Formula	Space group	Case	Theory	Remark	Result	measured
TiTaMnNi	#216	-	HSE06 hybrid DFT	doubtful: a missing or small moment may come from starting with too little spin, or none	lowest optical phonon at the zone centre (negative if imaginary) 167.2 cm⁻¹	-
Y<sub>3</sub>Ru<sub>2</sub>Ni	#123	biaxially strained by +2% in the (110) plane, cell otherwise fixed	DFT (PBEsol)	-	lowest optical phonon at the zone centre (negative if imaginary) 61.19 cm⁻¹	-
wurtzite InSb	-	(0001)-plane biaxial strain: -4.5%	DFT (PBEsol)	-	lowest optical phonon at the zone centre (negative if imaginary) 24.47 cm⁻¹; mean lattice thermal conductivity at 300 K 6.428 W/(m K); lattice thermal conductivity across the c axis at 300 K 5.665 W/(m K); lattice thermal conductivity along the c axis at 300 K 7.954 W/(m K); mean lattice thermal conductivity at 300 K with a single isotope of each element 6.446 W/(m K)	InSb (F-43m): thermal conductivity = 18 W/(m K) (1e+17 carriers per cm³, 273 K, n-type); unstrained InSb (F-43m): thermal conductivity = 0.17 W/(cm K) (273 K)
Cs3RbAu2Bi2	Pm	-	MACE-MPA-0 (machine-learned potential)	doubtful: it relaxed to a cell whose proportions differ from the given one's by over 8%	lowest optical phonon at the zone centre (negative if imaginary) 21.62 cm⁻¹	-
zinc-blende GaN	F-43m	+2.4% biaxial strain in the (110) plane, other dimensions held	PBEsol+D3(BJ)	-	lowest optical phonon at the zone centre (negative if imaginary) 502.0 cm⁻¹; mean electronic relative permittivity 6.228; long-wavelength refractive index (mean over directions) 2.496	unstrained GaN (sphalerite, F-43m): refractive index = 2.3 (298 K, average between LO phonon and gap (n infinity)); unstrained GaN (zincblende, F-43m): electronic permittivity = 5.3 (300 K)
TaMo<sub>3</sub>	#71	-	EAM (force field)	-	lowest optical phonon at the zone centre (negative if imaginary) 138.8 cm⁻¹	-
3R-NbS<sub>2</sub>	-	[11-20]–[1-100] shear strain: +2.25%	HSE06+D3(BJ)	-	lowest optical phonon at the zone centre (negative if imaginary) 236.4 cm⁻¹	-
Ta<sub>3</sub>Nb<sub>4</sub>	#139	(001)-plane biaxial strain: -2.4%	PET-OMAD-S (machine-learned potential)	-	lowest optical phonon at the zone centre (negative if imaginary) 40.92 cm⁻¹	-
AgTaW<sub>2</sub>Mo<sub>4</sub>	#123	-	EAM (force field)	-	lowest optical phonon at the zone centre (negative if imaginary) 112.5 cm⁻¹	-
LaAuCu<sub>2</sub>	#160	-	HSE06 hybrid DFT	-	lowest optical phonon at the zone centre (negative if imaginary) 69.71 cm⁻¹	-
PbGe2	Imm2	-	MACE-MPA-0 (machine-learned potential)	-	lowest optical phonon at the zone centre (negative if imaginary) 42.25 cm⁻¹	-
GaB<sub>2</sub>P<sub>2</sub>Sb	#156	at p = 20 GPa	DFT (PBEsol)	-	lowest optical phonon at the zone centre (negative if imaginary) 69.66 cm⁻¹	-